Computed values

formula, symmetry, functional, peak n-type ZT at 600 K with the lattice thermal conductivity scaled from 300 K
In2Se4Te, I4/m, "derived from AMSET without the carriers' screening of phonons (r2SCAN's bands fitted to HSE06's, with spin-orbit coupling), and from the phonons' Boltzmann equation (r2SCAN+rVV10)", 0.357
As4Ga4HgSe, R3m, "derived from AMSET without the carriers' screening of phonons (r2SCAN's bands fitted to HSE06's, with spin-orbit coupling), and from the phonons' Boltzmann equation (r2SCAN+rVV10)", 0.223
BaCaSn, Pnma, "derived from AMSET without the carriers' screening of phonons (r2SCAN's bands fitted to HSE06's, with spin-orbit coupling), and from the phonons' Boltzmann equation (r2SCAN)", 0.406
Ag2InGaSe4, I-4, "derived from AMSET without the carriers' screening of phonons (r2SCAN's bands fitted to HSE06's, with spin-orbit coupling), and from the phonons' Boltzmann equation (r2SCAN)", 0.635
ISSc, Pmmn, "derived from AMSET without the carriers' screening of phonons (r2SCAN's bands fitted to HSE06's, with spin-orbit coupling), and from the phonons' Boltzmann equation (r2SCAN+rVV10)", 0.337
CaSnSr, Pnma, "derived from AMSET without the carriers' screening of phonons (r2SCAN's bands fitted to HSE06's, with spin-orbit coupling), and from the phonons' Boltzmann equation (r2SCAN)", 0.506
Ca6FNSn2, Fm-3m, "derived from AMSET without the carriers' screening of phonons (r2SCAN's bands fitted to HSE06's, with spin-orbit coupling), and from the phonons' Boltzmann equation (r2SCAN)", 0.385
ZnIn2TeS3, P2/m, "derived from AMSET without the carriers' screening of phonons (r2SCAN's bands fitted to HSE06's, with spin-orbit coupling), and from the phonons' Boltzmann equation (r2SCAN+rVV10)", 0.147